First-principles data

At the r²SCAN+D3(BJ) level, GeGaPSe [P3m1] shows a conduction-band effective mass of 0.26 m₀.

According to TPSS, Re7V [P4/mmm] has a calculated band gap of 0.00 eV.

At the PET-OMAD-S (machine-learned potential) level, Al5P2As2Sb [R3m] (remark: without LO-TO splitting) shows a highest Γ-point phonon frequency of 423 cm⁻¹.

At the SevenNet-0 (machine-learned potential) level, Hf2AgCuK2O6 [Amm2] shows a softest optical mode frequency at q = 0 (negative if unstable) of 49.05 cm⁻¹.

At the r²SCAN level, RhVTi [P2/c] (at 5 GPa) shows a DOS within ~0.4 eV of EF of 0.947 states/eV per atom.

At the LDA level, Ir13Cr3 [Amm2] (remark: doubtful) shows a magnetization M of 0.00 μB per atom.

According to AM05, AuNi2Ti2 [P4/mbm] has a DOS within ~0.2 eV of EF of 0.634 states/eV per atom.

According to HSE, PbMnSc [P4/nmm] (on the lattice of ScMnGe) has a calculated band gap of 0.00 eV.

According to r²SCAN, Ag5F4I [I4/m] (on the lattice of Ag5F4Br) has an average nearest-neighbor distance of 2.346 Å and a mean distance between the iodine site and the 6 closest atoms of 2.761 Å.

At the GGA-PBEsol level, scandium phosphide (ScP) [P63/mmc] shows a DOS within ~0.2 eV of EF of 0.176 states/eV per atom and a mean Fermi velocity ⟨vF⟩ of 5.041 10⁵ m/s.

At the DD-RSH-CAM level, InAl5Sb2As4 [P3m1] shows a calculated Eg^dir of 1.123 eV and a median energy of optical excitations of 4.498 eV.

At the LDA level, Co4Zn3Sn [I4/mmm] shows an elastic stiffness coefficient c33 of 271.4 GPa, an elastic stiffness coefficient c44 of 130.4 GPa, a VRH Poisson's ratio of 0.310, a polycrystalline longitudinal elastic wave velocity vl of 5.702 km s⁻¹, a vt (polycrystal) of 2.994 km s⁻¹ and a θD^el of 439.5 K.

At the PET-OMat-S (machine-learned potential) level, Cr2ZnGa [I4/mmm] shows a θD^el of 306.0 K.

At the r²SCAN+SOC level, CuZr2AsP [P3m1] (at 2.5 GPa) shows an average volume per atom of 17.0 Å3/atom.

According to HSE, SnZnNa2Se4 [I-42m] (I-42m order with 100% unlike pairs) has an average volume per atom of 24.5 Å3/atom.

At the PET-OMAD-S (machine-learned potential) level, Ta2Zr3Hf3N2 [Fmmm] shows a ΔHf of -0.77 eV atom⁻¹.